Relaxed structures from a DFT study of an ordered monolayer of the thiol C11H24OS (R-SH → RS* + H*, R = 11-hydroxyundecyl, H* on a surface anion) on bare GaN(10-10)

They can include metastable forms, forms that only their symmetry keeps from distorting, and reference structures, such as a clean host or a free molecule. Many lattices were held, and may come from another functional. Learned potentials proposed many of the starting structures, and made any amorphous part.

A slab (22 C, 24 Ga, 48 H, 24 N, 2 O and 2 S atoms), relaxed in rev-vdW-DF2 with the first 24 atoms held:
122
Lattice="8.3763 4.5474 0 -2.4687 4.5474 0 0 0 48" pbc="T T F"
N 0.464 2.475 1
N 3.256 3.991 1
N 6.048 5.507 1
Ga 1.319 0.9 1.248
Ga 4.111 2.416 1.248
Ga 6.903 3.932 1.248
Ga -1.228 2.262 1.797
Ga 1.564 3.777 1.797
Ga 4.356 5.293 1.797
N -2.155 3.97 1.881
N 0.637 5.486 1.881
N 3.429 7.002 1.881
N -0.935 1.723 3.729
N 1.857 3.239 3.729
N 4.649 4.754 3.729
Ga -0.011 0.02 3.779
Ga 2.781 1.536 3.779
Ga 5.573 3.052 3.779
Ga 0.163 3.03 4.622
Ga 2.955 4.546 4.622
N -0.769 4.747 4.649
Ga 5.747 6.062 4.622
N 2.023 6.263 4.649
N 4.815 7.778 4.649
Ga 1.385 0.756 6.514
Ga 4.186 2.285 6.505
N 0.441 2.464 6.482
Ga 6.985 3.8 6.522
N 3.275 4.005 6.476
N 6.043 5.515 6.527
Ga 1.556 3.791 7.349
N 0.636 5.507 7.401
Ga -1.234 2.281 7.472
Ga 4.342 5.304 7.45
N 3.414 7.027 7.453
N 6.2 8.543 7.46
N 1.881 3.216 9.148
Ga 5.582 3.054 9.284
N 4.617 4.742 9.35
Ga 0.267 6.027 9.266
N -0.915 1.728 9.369
Ga -2.402 4.581 9.353
Ga 0.211 3.146 10.145
Ga 2.87 4.509 10.2
N -0.742 4.753 10.226
N 2.02 6.258 10.164
N 4.826 7.77 10.181
Ga 5.745 6.048 10.287
H 1.822 6.541 11.135
H 4.645 8.108 11.142
S 1.957 3.399 12.102
H -1.594 3.094 12.433
S 5.845 5.375 12.445
H 0.361 5.117 12.66
C 1.168 4.618 13.225
H 2.435 6.392 13.188
C 6.586 6.882 13.213
H -0.813 2.042 13.632
H 4.712 7.746 13.843
C 2.075 5.636 13.912
H 0.691 3.983 13.991
H 0.622 0.37 14.112
H 2.98 5.147 14.314
C 5.688 7.482 14.288
H 2.788 2.125 14.622
H 4.688 3.723 14.948
C -2.058 4.179 14.912
C 1.285 6.32 15.034
H 5.487 6.725 15.069
H -1.075 3.918 15.35
H 6.942 5.103 15.563
C 4.459 2.949 15.707
H 0.43 2.25 15.835
H 1.029 5.561 15.801
C 7.924 4.825 15.991
H 2.965 7.171 16.117
H 2.615 3.831 16.418
C 0.207 1.503 16.623
H 4.414 5.556 16.732
C 3.607 3.554 16.827
H 5.237 8.628 16.782
H 1.189 1.214 17.044
H 6.754 6.992 17.291
C 4.233 4.776 17.497
H 3.407 2.778 17.592
H 0.246 4.119 17.626
C -0.645 2.144 17.714
H 5.23 4.51 17.895
H 2.372 5.61 18.229
C 0.008 3.35 18.388
H 7.499 5.931 18.485
H 4.144 7.374 18.451
C 3.379 5.366 18.622
H 0.98 3.051 18.825
H -1.848 4.253 19.011
C 4.002 6.614 19.245
H 3.218 4.597 19.404
H 2.433 1.4 19.489
C -0.887 3.949 19.469
H 5.014 6.379 19.621
H 4.631 2.905 20.034
H 6.397 4.695 20.054
H -1.145 3.167 20.208
C -0.292 5.146 20.21
C 3.191 7.239 20.383
H 0.252 1.414 20.746
H 0.658 4.853 20.696
C 6.315 3.977 20.892
H 3.095 6.511 21.213
H 4.871 8.29 21.225
C 1.191 1.124 21.252
H 1.978 3.142 21.377
H 4.481 4.736 21.763
C 5.552 4.66 22.022
H -1.531 4.856 21.953
C 1.674 2.315 22.051
O 5.97 6.016 22.256
H 6.901 6.038 22.558
H 2.552 2.046 22.672
O 0.569 2.727 22.885
H 5.625 4.06 22.951
H 0.863 3.436 23.485

A slab (22 C, 24 Ga, 48 H, 24 N, 2 O and 2 S atoms), relaxed in rev-vdW-DF2 with the first 24 atoms held:
122
Lattice="8.3763 4.5474 0 -2.4687 4.5474 0 0 0 48" pbc="T T F"
N 0.464 2.475 1
N 3.256 3.991 1
N 6.048 5.507 1
Ga 1.319 0.9 1.248
Ga 4.111 2.416 1.248
Ga 6.903 3.932 1.248
Ga -1.228 2.262 1.797
Ga 1.564 3.777 1.797
Ga 4.356 5.293 1.797
N -2.155 3.97 1.881
N 0.637 5.486 1.881
N 3.429 7.002 1.881
N -0.935 1.723 3.729
N 1.857 3.239 3.729
N 4.649 4.754 3.729
Ga -0.011 0.02 3.779
Ga 2.781 1.536 3.779
Ga 5.573 3.052 3.779
Ga 0.163 3.03 4.622
Ga 2.955 4.546 4.622
N -0.769 4.747 4.649
Ga 5.747 6.062 4.622
N 2.023 6.263 4.649
N 4.815 7.778 4.649
Ga 1.395 0.765 6.509
Ga 4.186 2.28 6.514
N 0.476 2.486 6.49
Ga 6.977 3.79 6.518
N 3.243 3.99 6.504
N 6.039 5.506 6.494
Ga -1.225 2.283 7.39
N -2.157 3.997 7.426
Ga 4.334 5.304 7.421
N 0.624 5.51 7.446
N 3.407 7.023 7.441
Ga 1.553 3.79 7.456
N -0.91 1.71 9.243
Ga 2.788 1.534 9.281
N 1.84 3.23 9.326
N 4.643 4.736 9.304
Ga 3.158 7.6 9.328
Ga 5.87 9.07 9.305
Ga 5.707 6.183 9.973
N -0.759 4.736 10.166
N 2.038 6.24 10.172
N 4.824 7.782 10.209
Ga 0.135 2.998 10.283
Ga 2.953 4.516 10.292
H -0.944 5.058 11.129
H 1.869 6.595 11.131
H 4.36 6.125 12.178
S 0.001 2.227 12.407
S 3.31 3.918 12.444
H 0.346 4.607 12.793
C 4.275 5.392 13.001
C -0.209 3.818 13.327
H -1.282 4.076 13.312
H 5.297 5.064 13.255
H 4.369 8.054 13.741
H 2.557 6.328 13.898
C 3.597 6.08 14.179
C 4.317 7.361 14.604
H 1.399 3.568 14.735
C 0.312 3.762 14.758
H 0.361 5.924 14.82
H 5.367 7.137 14.876
H 3.533 5.378 15.033
H -0.152 2.923 15.308
H 6.731 5.511 15.361
H 5.023 3.674 15.508
C 0.02 5.091 15.465
H -1.075 5.221 15.558
C 6.082 3.491 15.778
C 6.726 4.805 16.213
H 7.79 4.632 16.465
H 3.585 7.342 16.64
H 1.771 5.169 16.735
C 0.67 5.23 16.842
H 3.017 2.844 16.864
H 6.56 7.503 17.048
H 4.949 5.578 17.175
C 6.021 5.433 17.413
C 2.768 1.997 17.534
H 0.381 4.378 17.487
H 1.67 2.038 17.672
C 6.619 6.764 17.87
H -0.678 2.085 18.084
H 6.044 4.719 18.26
H 2.09 6.759 18.722
H 0.463 0.328 18.943
C 3.461 2.199 18.881
H 3.169 4.345 18.914
H 4.835 7.423 18.889
C 5.914 7.299 19.111
H 0.794 5.877 19.537
C 3.051 3.485 19.602
C -1.918 4.062 19.687
H 1.972 3.442 19.854
H -0.837 3.952 19.906
H 5.964 6.525 19.902
H 4.946 3.76 20.571
H 7.099 4.545 20.733
C 3.877 3.739 20.863
H 3.455 5.862 20.866
C 5.699 8.941 20.97
H 0.09 1.99 21.307
H 3.774 2.882 21.557
C 3.547 5.04 21.601
H 5.753 8.054 21.621
C 0.286 1.023 21.803
H 1.381 0.947 21.962
H 2.561 4.955 22.096
H 5.591 5.505 22.062
C 4.638 5.407 22.612
H 3.931 7.447 22.666
O -0.395 1.074 23.072
H 4.789 4.585 23.335
C 4.393 6.716 23.354
H 8.079 4.731 23.493
H 6.378 6.737 23.65
O 5.605 7.307 23.876
H 3.694 6.571 24.197

A slab (22 C, 24 Ga, 48 H, 24 N, 2 O and 2 S atoms), relaxed in rev-vdW-DF2 with the first 24 atoms held:
122
Lattice="8.3763 4.5474 0 -2.4687 4.5474 0 0 0 48" pbc="T T F"
N 0.464 2.475 1
N 3.256 3.991 1
N 6.048 5.507 1
Ga 1.319 0.9 1.248
Ga 4.111 2.416 1.248
Ga 6.903 3.932 1.248
Ga -1.228 2.262 1.797
Ga 1.564 3.777 1.797
Ga 4.356 5.293 1.797
N -2.155 3.97 1.881
N 0.637 5.486 1.881
N 3.429 7.002 1.881
N -0.935 1.723 3.729
N 1.857 3.239 3.729
N 4.649 4.754 3.729
Ga -0.011 0.02 3.779
Ga 2.781 1.536 3.779
Ga 5.573 3.052 3.779
Ga 0.163 3.03 4.622
Ga 2.955 4.546 4.622
N -0.769 4.747 4.649
Ga 5.747 6.062 4.622
N 2.023 6.263 4.649
N 4.815 7.778 4.649
Ga 1.405 0.764 6.511
Ga 4.181 2.277 6.522
N 0.484 2.484 6.477
Ga 6.97 3.797 6.505
N 3.256 4.002 6.528
N 6.02 5.498 6.481
Ga -1.234 2.275 7.347
N 0.633 5.513 7.449
N 6.203 8.527 7.395
Ga 1.551 3.787 7.461
Ga 4.351 5.314 7.465
N 3.415 7.033 7.465
N 7.452 6.238 9.144
Ga 5.565 3.055 9.298
N 1.838 3.206 9.343
Ga -2.401 4.576 9.257
Ga 0.266 6.016 9.337
N 4.664 4.78 9.385
Ga 0.053 3.048 10.162
N -0.782 4.723 10.205
Ga 5.842 6.122 10.196
N 2.031 6.248 10.184
N 4.826 7.782 10.172
Ga 2.925 4.513 10.29
H 1.836 6.58 11.144
H 4.708 8.12 11.139
S 7.308 6.379 12.113
H -1.588 4.158 12.425
H 3.801 6.179 12.427
S 3.073 3.852 12.457
C -1.668 3.276 13.083
C 3.694 5.411 13.214
H 5.65 7.655 13.336
H 4.706 5.218 13.609
H 1.778 6.144 13.895
H 5.956 3.428 14.069
H 0.237 3.524 14.076
C -0.834 3.463 14.349
C 2.784 5.952 14.31
H 1.419 1.069 14.472
C 3.364 7.24 14.889
H -0.943 2.579 15.005
C -1.247 4.731 15.106
H 2.662 5.193 15.105
H 0.127 0.169 15.277
H 4.384 7.045 15.278
H 3.99 3.569 15.602
H 5.853 5.3 15.743
C 4.995 3.327 15.994
H 0.564 4.929 16.277
C -0.529 4.883 16.449
H 1.677 2.478 16.634
C 5.658 4.58 16.564
H 2.364 7.142 16.809
H 6.656 4.31 16.963
H -0.699 3.977 17.063
C 1.5 1.568 17.241
H 3.871 5.587 17.247
H 0.405 1.525 17.409
H 5.828 7.194 17.509
C 4.846 5.263 17.659
C 5.555 6.46 18.293
H 0.841 6.318 18.404
H 4.605 4.526 18.451
C 2.218 1.708 18.585
H 6.511 6.123 18.741
H 1.849 3.833 18.771
H 3.786 7.548 18.887
H -0.402 5.336 19.183
C 1.781 2.926 19.403
C 4.693 7.125 19.361
H 8.218 4.477 19.549
H 0.713 2.825 19.681
H 4.326 6.342 20.053
C 5.377 8.209 20.198
H 3.694 3.209 20.347
C 2.633 3.128 20.657
H 6.267 7.777 20.698
H 6.077 4.778 20.763
H 2.095 5.222 20.809
H 2.575 2.225 21.296
C 6.869 4.185 21.253
C 2.269 4.364 21.487
H 3.901 7.856 21.698
H 4.287 4.981 21.881
H 1.314 4.195 22.021
H -0.759 1.488 22.17
C 7.472 4.97 22.418
C 3.386 4.735 22.468
H -2.382 4.551 22.683
H 2.502 6.68 22.782
H 3.653 3.863 23.091
C 3.07 5.929 23.36
O 6.613 4.935 23.575
H 5.029 5.988 23.821
H 6.609 3.993 23.877
O 4.247 6.596 23.856
H 2.433 5.626 24.213

A slab (11 C, 16 Ga, 24 H, 16 N, 1 O and 1 S atoms), relaxed in rev-vdW-DF2 with the first 16 atoms held:
69
Lattice="5.5842 3.0316 0 -2.4687 4.5474 0 0 0 48" pbc="T T F"
N 0.464 2.475 1
N 3.256 3.991 1
Ga 1.319 0.9 1.248
Ga 4.111 2.416 1.248
Ga -1.228 2.262 1.797
Ga 1.564 3.777 1.797
N -2.155 3.97 1.881
N 0.637 5.486 1.881
N -0.935 1.723 3.729
N 1.857 3.239 3.729
Ga -0.011 0.02 3.779
Ga 2.781 1.536 3.779
Ga 0.163 3.03 4.622
Ga 2.955 4.546 4.622
N -0.769 4.747 4.649
N 2.023 6.263 4.649
Ga 1.394 0.761 6.519
Ga 4.186 2.277 6.514
N 0.459 2.479 6.501
N 3.256 3.993 6.49
Ga 1.564 3.803 7.409
Ga 4.333 5.308 7.416
N 0.628 5.515 7.434
N 3.408 7.025 7.437
N 1.881 3.232 9.283
Ga -2.436 4.563 9.324
N 4.64 4.733 9.3
Ga 0.294 6.044 9.319
Ga 0.1 3.158 9.949
N -0.77 4.753 10.208
N 2.038 6.239 10.155
Ga 2.955 4.533 10.287
H 1.833 6.567 11.118
H -0.194 1.639 12.427
S 3.133 3.745 12.388
H -1.544 3.745 12.598
C 4.517 4.717 13.108
C -1.394 3.123 13.501
H 0.688 3.646 13.8
H 1.907 1.256 13.888
H 4.807 4.14 14.002
H 3.237 6.172 14.059
C -0.266 3.71 14.355
C -0.489 5.159 14.784
H 1.595 5.574 15.159
H 1.012 0.7 15.317
H -0.136 3.08 15.257
H 2.878 3.235 15.258
C 0.629 5.673 15.69
C 2.912 2.572 16.144
H 1.927 2.68 16.637
H 4.999 2.866 16.638
H 0.711 5.021 16.581
H 3.915 5.137 16.591
C 4.007 3.037 17.103
C 3.887 4.506 17.502
H -0.699 4.018 17.897
H 0.39 1.723 18.02
H 3.981 2.401 18.009
H 2.894 4.688 17.955
C -0.602 1.929 18.466
C -0.701 3.412 18.821
H 1.409 3.657 19.218
H -1.662 3.622 19.326
H -0.643 1.318 19.388
C 0.44 3.877 19.706
O 0.292 5.297 19.922
H 1.041 5.605 20.464
H 0.424 3.334 20.672

A slab (11 C, 16 Ga, 24 H, 16 N, 1 O and 1 S atoms), relaxed in rev-vdW-DF2 with the first 16 atoms held:
69
Lattice="5.5842 3.0316 0 -2.4687 4.5474 0 0 0 48" pbc="T T F"
N 0.464 2.475 1
N 3.256 3.991 1
Ga 1.319 0.9 1.248
Ga 4.111 2.416 1.248
Ga -1.228 2.262 1.797
Ga 1.564 3.777 1.797
N -2.155 3.97 1.881
N 0.637 5.486 1.881
N -0.935 1.723 3.729
N 1.857 3.239 3.729
Ga -0.011 0.02 3.779
Ga 2.781 1.536 3.779
Ga 0.163 3.03 4.622
Ga 2.955 4.546 4.622
N -0.769 4.747 4.649
N 2.023 6.263 4.649
Ga 1.395 0.762 6.514
Ga 4.186 2.277 6.519
N 0.464 2.478 6.49
N 3.252 3.996 6.501
Ga -1.228 2.288 7.41
Ga 1.542 3.793 7.416
N -2.163 3.999 7.434
N 0.616 5.51 7.437
Ga 2.826 1.534 9.324
N -0.911 1.717 9.284
N 1.849 3.219 9.299
Ga 3.088 7.561 9.32
Ga 2.893 4.673 9.954
N -0.752 4.727 10.155
N 2.023 6.269 10.206
Ga 0.164 3.019 10.283
H -0.954 5.054 11.119
S 0.32 2.266 12.394
H 2.025 4.041 12.453
H 3.393 1.994 12.651
C 1.695 3.241 13.145
C 2.859 2.344 13.555
H 1.271 3.759 14.021
H 4.188 3.991 14.027
H 3.121 6.46 13.961
H 2.454 1.444 14.056
C 3.831 3.057 14.495
C 2.562 6.74 14.876
H 2.203 5.791 15.325
H 0.787 0.776 15.386
H -0.338 3.19 15.422
H 3.291 3.36 15.415
C -2.077 4.401 15.855
C -0.915 3.521 16.308
H 5.41 3.223 16.745
H -1.313 2.593 16.764
H 1.762 3.036 16.848
H 0.388 5.16 16.85
C 0.01 4.221 17.303
C 1.197 3.367 17.742
H 0.832 2.438 18.22
H 3.893 2.924 18.192
H -0.579 4.524 18.191
H 2.492 5.035 18.212
C 2.144 4.1 18.692
C 3.356 3.261 19.097
H -0.944 1.93 19.466
H 3.033 2.344 19.624
H 1.589 4.418 19.596
C 4.326 4.03 19.975
O 5.467 3.182 20.231
H 0.523 0.653 20.766
H 3.836 4.319 20.925

A slab (11 C, 16 Ga, 24 H, 16 N, 1 O and 1 S atoms), relaxed in rev-vdW-DF2 with the first 16 atoms held:
69
Lattice="5.5842 3.0316 0 -2.4687 4.5474 0 0 0 48" pbc="T T F"
N 0.464 2.475 1
N 3.256 3.991 1
Ga 1.319 0.9 1.248
Ga 4.111 2.416 1.248
Ga -1.228 2.262 1.797
Ga 1.564 3.777 1.797
N -2.155 3.97 1.881
N 0.637 5.486 1.881
N -0.935 1.723 3.729
N 1.857 3.239 3.729
Ga -0.011 0.02 3.779
Ga 2.781 1.536 3.779
Ga 0.163 3.03 4.622
Ga 2.955 4.546 4.622
N -0.769 4.747 4.649
N 2.023 6.263 4.649
Ga 1.383 0.76 6.514
Ga 4.197 2.279 6.518
N 0.437 2.466 6.491
N 3.28 4.006 6.496
Ga 1.555 3.791 7.355
N 0.62 5.498 7.404
Ga -1.236 2.282 7.478
N -2.164 4.004 7.47
N 1.866 3.21 9.159
Ga 0.377 6.086 9.265
N -0.927 1.718 9.432
Ga 3.059 7.54 9.359
Ga 0.239 3.083 10.198
Ga 2.834 4.57 10.169
N -0.762 4.747 10.175
N 2.002 6.246 10.219
H -0.893 5.056 11.149
S 1.679 3.346 12.14
H 0.909 5.624 12.277
C 1.156 4.863 13.032
H 3.252 5.309 13.31
H 4.541 2.915 13.404
H 0.266 4.637 13.642
C 2.311 5.377 13.89
C 2.109 6.834 14.315
H 0.037 1.832 14.658
H 3.591 2.405 14.803
H -1.389 4.102 14.788
H 2.453 4.729 14.774
C 3.209 7.331 15.25
C -0.017 1.236 15.591
H 4.569 4.471 16.027
H 2.058 1.561 16.101
H 0.905 3.814 16.068
H 3.198 6.737 16.184
C 1.063 1.712 16.562
C 0.908 3.175 16.972
H -0.081 3.324 17.445
H 2.985 3.548 17.434
H 1.057 1.077 17.468
H 1.672 5.742 17.487
C 1.999 3.655 17.928
C 1.81 5.102 18.38
H 3.921 5.536 18.612
H 5.052 3.143 18.683
H 2.029 2.992 18.814
H 0.872 5.178 18.961
C 2.988 5.632 19.198
C 2.817 7.089 19.584
H 3.126 5.027 20.113
O -1.542 4.516 20.187
H 4.44 2.655 20.289
H 0.784 0.871 20.526

A slab (22 C, 40 Ga, 48 H, 40 N, 2 O and 2 S atoms), relaxed in rev-vdW-DF2 with the first 40 atoms held:
154
Lattice="-2.1454 10.6106 0 -8.053 1.5158 0 0 0 48" pbc="T T F"
N -2.328 0.959 1
N -7.589 3.991 1
N -4.797 5.507 1
N -2.005 7.022 1
N -7.266 10.054 1
Ga -6.734 2.416 1.248
Ga -3.942 3.932 1.248
Ga -1.15 5.448 1.248
Ga -6.411 8.479 1.248
Ga -3.619 9.995 1.248
Ga -1.228 2.262 1.797
Ga -6.489 5.293 1.797
Ga -3.697 6.809 1.797
Ga -8.957 9.841 1.797
Ga -6.165 11.357 1.797
N -4.948 2.455 1.881
N -2.155 3.97 1.881
N -7.416 7.002 1.881
N -4.624 8.518 1.881
N -9.885 11.549 1.881
N -0.935 1.723 3.729
N -6.196 4.754 3.729
N -3.404 6.27 3.729
N -8.665 9.302 3.729
N -5.873 10.818 3.729
Ga -0.011 0.02 3.779
Ga -5.272 3.052 3.779
Ga -2.48 4.567 3.779
Ga -7.74 7.599 3.779
Ga -4.948 9.115 3.779
Ga -2.63 1.514 4.622
N -6.354 1.715 4.649
N -3.561 3.231 4.649
Ga -7.89 4.546 4.622
Ga -5.098 6.062 4.622
N -8.822 6.263 4.649
Ga -2.306 7.578 4.622
N -6.03 7.778 4.649
N -3.238 9.294 4.649
Ga -7.567 10.609 4.622
N -2.321 0.963 6.511
Ga -6.663 2.282 6.511
Ga -3.857 3.787 6.524
N -7.597 3.993 6.481
Ga -1.081 5.31 6.523
N -4.79 5.505 6.482
N -2.016 7.032 6.517
Ga -6.334 8.34 6.513
Ga -3.536 9.851 6.524
N -7.269 10.052 6.489
Ga -1.227 2.301 7.418
N -4.968 2.465 7.421
Ga -6.5 5.322 7.377
Ga -3.723 6.806 7.436
N -7.428 7.038 7.426
N -4.638 8.533 7.437
Ga -8.957 9.869 7.42
Ga -6.186 11.367 7.403
N -2.17 4.004 7.453
N -9.889 11.585 7.454
N -6.182 4.737 9.186
Ga -5.227 3.056 9.287
Ga -7.769 7.553 9.313
Ga -4.901 9.104 9.312
N -8.644 9.303 9.308
Ga -2.165 10.588 9.343
N -5.874 10.795 9.272
N -0.884 1.719 9.351
Ga -2.444 4.533 9.406
N -3.432 6.23 9.36
Ga -2.695 1.641 9.953
Ga -2.377 7.694 9.974
Ga -7.873 4.691 10.106
N -6.016 7.756 10.138
N -6.329 1.706 10.183
N -3.575 3.224 10.195
N -8.81 6.278 10.231
N -3.24 9.296 10.222
Ga -5.16 6.009 10.256
Ga -7.541 10.597 10.28
H -6.209 8.078 11.104
H -6.468 2.013 11.158
H -4.971 10.852 11.725
S -6.039 5.293 12.279
H -4.466 3.435 12.402
H -3.058 5.461 12.35
S -7.129 9.966 12.424
H -0.635 0.144 12.729
C -5.514 10.807 12.694
H -3.546 1.228 13.042
C -4.717 4.281 13.061
C -3.475 5.127 13.321
H -4.482 9.012 13.291
H -8.743 7.021 13.371
H -2.101 3.464 13.504
C -4.601 10.051 13.651
C -3.227 10.725 13.743
H -6.333 1.661 13.861
H -3.756 6.039 13.882
H -5.149 3.906 14.002
H -1.205 1.166 14.07
C -2.388 4.365 14.081
C -1.146 5.218 14.339
H -2.113 8.967 14.347
H -6.525 7.3 14.579
H -7.808 5.115 14.682
H -5.07 9.995 14.65
C -2.274 10.007 14.697
C -6.829 1.608 14.85
H -1.448 6.165 14.833
H -2.798 4.004 15.045
H -4.046 1.777 15.156
H -6.994 2.654 15.177
C -8.154 6.029 15.204
C -6.953 6.916 15.524
H -7.823 10.495 15.456
H -5.416 5.401 15.724
H -2.755 9.929 15.691
C -8.048 11.51 15.839
H -4.402 7.75 15.875
C -4.594 1.642 16.109
H -8.623 5.687 16.148
H -7.301 7.808 16.085
H -1.822 1.662 16.312
C -5.856 6.218 16.329
H -4.819 2.662 16.481
H -2.977 5.958 16.748
C -4.763 7.193 16.762
H -5.688 10.488 16.786
H -8.578 11.36 16.799
C -3.692 0.925 17.116
H -6.293 5.734 17.224
C -2.323 1.586 17.298
H -7.612 2.937 17.332
H -2.483 8.433 17.309
H -5.216 7.951 17.43
C -3.556 6.567 17.469
H -2.458 2.627 17.652
H -8.746 8.335 17.781
H -3.515 10.373 17.94
H -4.211 0.86 18.09
C -2.672 7.659 18.074
C -1.421 0.817 18.266
C -8.055 2.889 18.347
H -3.897 5.873 18.26
C -9.375 8.717 18.602
H -8.072 3.92 18.74
H -3.226 8.157 18.892
H -9.198 11.863 18.881
O -7.204 2.155 19.236
O -8.634 9.821 19.175
H -1.865 0.81 19.278
H -1.432 6.388 19.344
H -8.95 9.964 20.086

A slab (22 C, 40 Ga, 48 H, 40 N, 2 O and 2 S atoms), relaxed in rev-vdW-DF2 with the first 40 atoms held:
154
Lattice="-13.6372 -1.5158 0 -0.3234 -6.0632 0 0 0 48" pbc="T T F"
N -5.444 -6.62 1
N -13.497 -5.104 1
N -2.652 -5.104 1
N -10.705 -3.588 1
N -7.912 -2.072 1
Ga -12.642 -6.679 1.248
Ga -9.85 -5.163 1.248
Ga -7.057 -3.647 1.248
Ga -4.265 -2.131 1.248
Ga -1.473 -0.616 1.248
Ga -4.343 -5.317 1.797
Ga -12.396 -3.802 1.797
Ga -1.551 -3.802 1.797
Ga -9.604 -2.286 1.797
Ga -6.812 -0.77 1.797
N -10.855 -6.64 1.881
N -8.063 -5.125 1.881
N -5.271 -3.609 1.881
N -13.324 -2.093 1.881
N -2.479 -2.093 1.881
N -4.051 -5.856 3.729
N -12.104 -4.341 3.729
N -1.259 -4.341 3.729
N -9.312 -2.825 3.729
N -6.519 -1.309 3.729
Ga -11.179 -6.043 3.779
Ga -0.334 -6.043 3.779
Ga -8.387 -4.527 3.779
Ga -5.595 -3.012 3.779
Ga -2.803 -1.496 3.779
N -12.261 -7.38 4.649
Ga -5.745 -6.065 4.622
N -9.469 -5.864 4.649
Ga -2.953 -4.549 4.622
N -6.677 -4.348 4.649
Ga -11.006 -3.033 4.622
Ga -0.161 -3.033 4.622
N -3.885 -2.832 4.649
Ga -8.214 -1.517 4.622
N -1.093 -1.316 4.649
Ga -12.562 -6.813 6.506
N -5.451 -6.622 6.492
Ga -9.765 -5.298 6.509
N -13.493 -5.095 6.497
N -2.66 -5.107 6.504
Ga -6.977 -3.79 6.528
N -10.69 -3.576 6.496
Ga -4.198 -2.277 6.533
N -7.92 -2.077 6.486
Ga -1.405 -0.76 6.52
N -10.863 -6.622 7.428
Ga -4.377 -5.301 7.409
N -8.089 -5.104 7.442
Ga -12.385 -3.763 7.389
Ga -1.576 -3.767 7.377
N -13.328 -2.058 7.425
N -2.496 -2.06 7.448
Ga -6.835 -0.765 7.412
N -5.287 -3.588 7.451
Ga -9.589 -2.274 7.454
N -6.534 -1.341 9.248
Ga -11.159 -6.056 9.255
N -4.06 -5.893 9.33
Ga -8.334 -4.517 9.328
N -1.255 -4.371 9.291
N -12.074 -4.342 9.263
N -9.284 -2.805 9.328
Ga -0.04 -0.031 9.297
Ga -5.59 -3.041 9.403
Ga -2.796 -1.53 9.4
Ga -0.225 -2.893 9.914
Ga -5.86 -5.989 10.045
Ga -3.05 -4.417 9.969
N -11.934 -1.328 10.133
N -9.474 -5.876 10.174
N -6.684 -4.36 10.22
Ga -10.972 -3.039 10.244
N -3.89 -2.826 10.234
N -1.085 -1.308 10.212
Ga -8.169 -1.512 10.327
H -12.388 -7.124 11.118
H -9.681 -5.525 11.124
H -12.977 -5.38 11.757
H -1.229 -5.534 12.227
H -13.129 -2.921 12.318
S -10.741 -3.494 12.434
S -7.293 -1.719 12.41
H -1.537 -3.018 12.643
H -8.211 -5.429 12.733
C -13.068 -5.028 12.814
H -2.925 -1.146 12.824
C -12.513 -3.617 12.912
H -3.478 -4.723 13.037
H -10.37 -6.713 13.188
C -1.346 -5.101 13.242
C -0.879 -3.65 13.268
C -8.253 -6.333 13.365
H -12.418 -5.722 13.379
C -2.787 -5.275 13.707
H -4.873 -2.76 13.806
C -2.885 -0.672 13.824
H -0.683 -5.701 13.897
C -9.633 -6.51 13.989
H -5.336 -6.381 13.972
H -12.568 -3.276 13.957
H -7.503 -6.19 14.161
H -0.973 -3.256 14.297
H -9.916 -5.536 14.434
H -2.105 -1.218 14.391
C -4.219 -0.836 14.541
H -9.127 -2.507 14.606
H -2.897 -4.793 14.698
H -11.566 -1.487 14.735
C -4.612 -2.289 14.772
H -6.676 -4.196 14.868
C -9.43 -1.541 15.051
H -3.734 -2.841 15.158
H -4.484 -6.383 15.518
H -11.01 -3.795 15.517
H -6.598 -1.782 15.483
C -10.866 -1.644 15.581
C -6.254 -3.892 15.844
C -5.767 -2.451 15.759
H -13.33 -2.61 15.903
H -8.736 -1.323 15.883
H -5.386 -4.552 16.024
H -13.019 -5.099 16.051
C -11.219 -2.981 16.239
H -11.385 -6.88 16.289
H -1.378 -5.041 16.636
H -1.629 -2.54 16.593
H -8.258 -3.753 16.687
C -12.684 -3.06 16.685
H -5.433 -2.113 16.762
C -13.175 -4.483 16.959
C -7.267 -4.153 16.953
H -10.556 -3.172 17.103
O -7.45 -5.556 17.19
H -3.629 -4.086 17.228
H -2.948 -0.519 17.33
C -1.011 -3.038 17.367
H -6.588 -5.879 17.532
C -1.517 -4.467 17.573
H -12.833 -2.433 17.584
H -12.55 -4.948 17.746
H -6.943 -3.645 17.885
C -2.986 -4.542 18.002
C -3.431 -5.974 18.241
H -0.885 -4.967 18.332
H -1.162 -2.458 18.297
O -4.831 -5.987 18.605
H -3.142 -3.961 18.93
H -4.708 -0.782 19.023
H -2.508 -0.36 19.055
